Calculated properties

Q: What does DFT (r2SCAN) give for tetragonal ZnNaSi3 (space group No. 107)?
A: The formation energy per atom is 0.10 eV atom⁻¹.

Task: estimate the DFT (r2SCAN) result for MnOs (space group I41/amd).
Answer: formation energy per atom -0.04 eV atom⁻¹

Q: What does DFT (PBE) give for FePtSb (space group F-43m)?
A: The formation energy per atom is -0.10 eV atom⁻¹.

Q: What does DFT (r2SCAN) give for monoclinic U4BC3 (space group No. 12)?
A: The formation energy per atom is -0.36 eV atom⁻¹.

Task: estimate the r2SCAN+U result for orthorhombic Co2Cs5O7 (space group No. 63).
Answer: formation energy per atom -1.30 eV atom⁻¹

Task: estimate the r2SCAN+rVV10 result for rhombohedral Ca5H (space group No. 166).
Answer: formation energy per atom -0.09 eV atom⁻¹

Q: What does DFT (r2SCAN) give for AuCd (space group P4/m) (no spin)?
A: The formation energy per atom is -0.21 eV atom⁻¹.
In experiments on AuCd (phase not stated), the formation enthalpy is -9.28 kcal/mol (298.15 K).

Task: estimate the r2SCAN+U result for trigonal WTiNiO6 (space group No. 149).
Answer: formation energy per atom -2.30 eV atom⁻¹